Q: What does hybrid DFT (HSE06) give for HfSiO4 in I41/amd?
A: The electronic permittivity is 3.53, the lowest optical vibration at Γ is 150 cm⁻¹ and the highest vibration at Γ, with the longitudinal shift is 1118 cm⁻¹.
Measurements on HfSiO4 (phase not stated) find an electronic permittivity of 3.8.

Q: What does DFT (r2SCAN) give for the (100) surface of NdMoO4Br in P-1?
A: The surface energy is 0.33 J/m².

Q: What does DFT (r2SCAN) give for the (010) surface of La3ZnO in Cmcm?
A: The work function is 2.87 eV.

Task: estimate the DFT (r2SCAN) result for diiron carbide in Pnnm (remark: the magnetic order is undecided).
Answer: net magnetic moment 1.28 μB per atom
In experiments on Fe2C (ε), the saturation moment per atom is 1.15 μB.